{"formula": "gas-phase reaction Zn(NCO)2 → Zn(NCO) + NCO", "xc": "r2SCAN-D4//PBE0-D3(BJ)", "remark": "not checked against measurements", "bond-breaking enthalpy at 298 K [kJ mol⁻¹]": 412.3}
{"formula": "gas-phase reaction AlCl3(NH3) → AlCl3 + NH3", "xc": "ωB97M(2)//PBE0-D3(BJ)", "remark": "this method missed its lab check", "bond-breaking enthalpy at 298 K [kJ mol⁻¹]": 155.3}
{"formula": "gas-phase reaction SbCl3(OMe2) → SbCl3 + Me2O", "xc": "ωB97M(2)//PBE0-D3(BJ)", "remark": "not checked against measurements; a ligand is only loosely held", "bond-breaking enthalpy at 298 K [kJ mol⁻¹]": 36.8}
{"formula": "gas-phase reaction ZnH(NEtMe) → ZnH + NEtMe", "xc": "ωB97M-V//PBE0-D3(BJ)", "remark": "not checked against measurements; unsure, as CCSD(T) disagrees", "bond-breaking enthalpy at 298 K [kJ mol⁻¹]": 294.0, "ΔG (298 K, 1 bar) [kJ mol⁻¹]": 246, "ΔG (500 K, 1 bar) [kJ mol⁻¹]": 213, "ΔG (700 K, 1 bar) [kJ mol⁻¹]": 181}
{"formula": "the gas-phase reaction Sn(NMe2)4 → Sn(NMe2)3 + NMe2", "xc": "ωB97M(2)//PBE0-D3(BJ)", "remark": "not checked against measurements", "bond-breaking enthalpy at 298 K [kJ mol⁻¹]": 243.9}
{"formula": "the gas-phase reaction B(SMe)3 → B(SMe)2 + SMe", "xc": "CCSD(T)//PBE0-D3(BJ)", "remark": "not checked against measurements", "bond-breaking enthalpy at 298 K [kJ mol⁻¹]": 410.3}
{"formula": "gas-phase reaction Bi(hmds)3 → Bi(hmds)2 + hmds", "case": "hmds: bis(trimethylsilyl)amido", "xc": "r2SCAN-D4//PBE0-D3(BJ)", "remark": "not checked against measurements", "bond-breaking enthalpy at 298 K [kJ mol⁻¹]": 209.5}
{"formula": "gas-phase reaction SnH3(NEt2) → SnH2(NEt2) + H", "xc": "PBE0-D3(BJ)", "bond-breaking enthalpy at 298 K [kJ mol⁻¹]": 281.8, "entropy of reaction, ΔS_rxn (T = 298 K, P = 1 bar) [J/(mol K)]": 115}
{"formula": "gas-phase reaction GaMe(OH)2 → Ga(OH)2 + Me", "xc": "r2SCAN-D4//PBE0-D3(BJ)", "remark": "not checked against measurements", "bond-breaking enthalpy at 298 K [kJ mol⁻¹]": 290.7}
{"formula": "gas-phase reaction Si(NMe2)(OiPr)3 → Si(OiPr)3 + NMe2", "xc": "ωB97M-V//PBE0-D3(BJ)", "remark": "not checked against measurements", "bond-breaking enthalpy at 298 K [kJ mol⁻¹]": 440.9, "ΔG (298 K, 1 bar) [kJ mol⁻¹]": 379, "ΔG (500 K, 1 bar) [kJ mol⁻¹]": 336, "ΔG (700 K, 1 bar) [kJ mol⁻¹]": 295}
{"formula": "the gas-phase reaction SeCl2 → SeCl + Cl", "xc": "ωB97M-V//PBE0-D3(BJ)", "bond-breaking enthalpy at 298 K [kJ mol⁻¹]": 242.2, "ΔG (298 K, 1 bar) [kJ mol⁻¹]": 208, "ΔG (500 K, 1 bar) [kJ mol⁻¹]": 184, "ΔG (700 K, 1 bar) [kJ mol⁻¹]": 160}
{"formula": "the gas-phase reaction TiEt2 → TiEt + Et", "xc": "ωB97M-V//PBE0-D3(BJ)", "remark": "a ground state's spin is unsure", "bond-breaking enthalpy at 298 K [kJ mol⁻¹]": 239.9, "ΔG (298 K, 1 bar) [kJ mol⁻¹]": 185, "ΔG (500 K, 1 bar) [kJ mol⁻¹]": 147, "ΔG (700 K, 1 bar) [kJ mol⁻¹]": 110}
{"formula": "gas-phase reaction Sn(C5Me5)2 → Sn(C5Me5) + C5Me5", "xc": "ωB97M-V//PBE0-D3(BJ)", "remark": "not checked against measurements", "bond-breaking enthalpy at 298 K [kJ mol⁻¹]": 234.1, "ΔG (298 K, 1 bar) [kJ mol⁻¹]": 172, "ΔG (500 K, 1 bar) [kJ mol⁻¹]": 127, "ΔG (700 K, 1 bar) [kJ mol⁻¹]": 82}
{"formula": "gas-phase reaction AsH2(SH) → AsH2 + SH", "xc": "CCSD(T)//PBE0-D3(BJ)", "remark": "not checked against measurements", "bond-breaking enthalpy at 298 K [kJ mol⁻¹]": 247.0}
{"formula": "the gas-phase reaction Ag(hfac)(CO) → Ag(hfac) + CO", "case": "hfac: hexafluoroacetylacetonato", "xc": "CCSD(T)//PBE0-D3(BJ)", "remark": "not checked against measurements", "bond-breaking enthalpy at 298 K [kJ mol⁻¹]": 95.7}
{"formula": "gas-phase reaction Ta(SiMe3)Cl4 → TaCl4 + SiMe3", "xc": "CCSD(T)//PBE0-D3(BJ)", "remark": "not checked against measurements", "bond-breaking enthalpy at 298 K [kJ mol⁻¹]": 205.4}
{"formula": "gas-phase reaction Co(acac)(cod) → Co(cod) + acac", "case": "acac: acetylacetonato, cod: 1,5-cyclooctadiene", "xc": "r2SCAN-D4//PBE0-D3(BJ)", "remark": "not checked against measurements; a ground state's spin is unsure", "bond-breaking enthalpy at 298 K [kJ mol⁻¹]": 411.8}
{"formula": "gas-phase reaction Ru(CO)4(PMe3) → Ru(CO)3(PMe3) + CO", "xc": "ωB97M-V//PBE0-D3(BJ)", "remark": "this method missed its lab check", "bond-breaking enthalpy at 298 K [kJ mol⁻¹]": 141.6, "ΔG (298 K, 1 bar) [kJ mol⁻¹]": 90, "ΔG (500 K, 1 bar) [kJ mol⁻¹]": 54, "ΔG (700 K, 1 bar) [kJ mol⁻¹]": 18}
{"formula": "gas-phase reaction MgCp(NEt2) → MgCp + NEt2", "xc": "ωB97M-V//PBE0-D3(BJ)", "remark": "not checked against measurements", "bond-breaking enthalpy at 298 K [kJ mol⁻¹]": 301.9, "ΔG (298 K, 1 bar) [kJ mol⁻¹]": 254, "ΔG (500 K, 1 bar) [kJ mol⁻¹]": 219, "ΔG (700 K, 1 bar) [kJ mol⁻¹]": 184}
{"formula": "gas-phase reaction Se(SiMe3)Cl → SeCl + SiMe3", "xc": "r2SCAN-D4//PBE0-D3(BJ)", "bond-breaking enthalpy at 298 K [kJ mol⁻¹]": 311.7}
{"formula": "gas-phase reaction Y(Me-amd)3 → Y(Me-amd)2 + Me-amd", "case": "Me-amd: N,N'-dimethylacetamidinato", "xc": "ωB97M(2)//PBE0-D3(BJ)", "remark": "not checked against measurements", "bond-breaking enthalpy at 298 K [kJ mol⁻¹]": 478.8}
{"formula": "gas-phase reaction InMe2(CF3) → InMe(CF3) + Me", "xc": "ωB97M(2)//PBE0-D3(BJ)", "remark": "not checked against measurements", "bond-breaking enthalpy at 298 K [kJ mol⁻¹]": 273.0}
{"formula": "the gas-phase reaction WCl6 → WCl5 + Cl", "xc": "ωB97M-V//PBE0-D3(BJ)", "remark": "spin-orbit coupling is treated only roughly", "bond-breaking enthalpy at 298 K [kJ mol⁻¹]": 183.1, "ΔG (298 K, 1 bar) [kJ mol⁻¹]": 136, "ΔG (500 K, 1 bar) [kJ mol⁻¹]": 104, "ΔG (700 K, 1 bar) [kJ mol⁻¹]": 73}
{"formula": "gas-phase reaction SbH2(SH) → SbH2 + SH", "xc": "ωB97M(2)//PBE0-D3(BJ)", "remark": "not checked against measurements", "bond-breaking enthalpy at 298 K [kJ mol⁻¹]": 250.6}